At the DFT-r2SCAN level, CdCl6Na2Sn [R3] shows a lattice constant a of 6.956 Å, a lattice constant c of 18.79 Å, a density of 3.099 g/cm³ and a mean distance to the nearest neighbour of 2.685 Å.
In experiments on CdAs2 (I4122), a = 7.95, c = 4.67 Å (powder, X-ray diffraction) and the density is 5.8 g/cm³ (directly measured). According to DFT-r2SCAN, cadmium diarsenide (CdAs2) [I4122] has a lattice constant a of 8.050 Å, a lattice constant c of 4.713 Å, a density of 5.704 g/cm³, a mean distance to the nearest neighbour of 2.537 Å, a shortest distance from Cd to its first shell of neighbours of 2.724 Å and a longest distance from Cd to its first shell of neighbours of 2.724 Å.